{"compound": "Sc3BiO", "space_group": "Pm-3m, No. 221", "method": "r2SCAN+rVV10", "remark": "the magnetic order is undecided", "magnetic moment per atom [μ_B/atom]": 0.41}
{"compound": "V6PdGe", "space_group": "Pm-3, No. 200", "method": "DFT-r2SCAN", "magnetic moment per atom [μ_B/atom]": 0.00}
{"compound": "HfTi3N4", "space_group": "Pm-3m, No. 221", "method": "DFT-r2SCAN", "magnetic moment per atom [μ_B/atom]": 0.00}
{"compound": "NbTcAl", "space_group": "P4/nmm, No. 129", "method": "DFT-r2SCAN", "magnetic moment per atom [μ_B/atom]": 0.00}